DFT results

When Mg2Cd2SeTe3 [Amm2] is calculated with PET-OMAD-S+D3(BJ) (machine-learned potential), the incompressibility is 44 GPa.
We ran DFT (PBEsol) on Si_Ga (site 2 of 3) in Ga4Au3Sr2Sb [C222, orthorhombic] (1 in 12) and found that its c-axis lattice parameter is 10.90 Å, its mean dopant-site bond length (CN = 4) is 2.524 Å and its relative variation of the volume per atom is -0.572 %.